CrBr2 [C2/m] by DFT (LDA) (remark: doubtful: the gap is so narrow that the bands may be crossed or inverted) => calculated E_gap 0.04 eV